First-principles data

DFT-PBEsol gives the point defect As_Zn in zinc monoxide (charge +1) (remark: rough, as an atom is too loosely held to be harmonic; rough, as it relaxed to another structure than r2SCAN's; that move may be an artifact of one k-point) an on-site spring constant k_min of arsenic in the most compliant direction of 14.2 eV/Å², an intermediate principal value of the onsite force-constant tensor Φ_ii of the arsenic atom of 14.5 eV/Å² and a largest eigenvalue of the on-site force-constant matrix of As of 15.0 eV/Å². DFT (r2SCAN) gives As on O's site in α-Al2O3 (R-3c) (charge +5, As relaxed off the site, like an interstitial beside a vacancy) an on-site spring constant k_min of arsenic in the most compliant direction of 6.5 eV/Å², an intermediate principal value of the onsite force-constant tensor Φ_ii of the arsenic atom of 34.8 eV/Å² and a largest eigenvalue of the on-site force-constant matrix of As of 37.6 eV/Å².